{"compound": "CoAg2Cu2Al5", "space_group": "Cm", "method": "GGA-PBEsol", "formation energy from the elements [eV/atom]": -0.2}